DFT results

## RbVN$_2$ [I$\bar{4}$2d, #122]
HSE06 results
conduction-band effective mass: 0.34 m_e

## CoI$_3$ [C2/m, #12], two-dimensional structure, 1 monolayer
LDA results
conduction-band effective mass: 5.99 m_e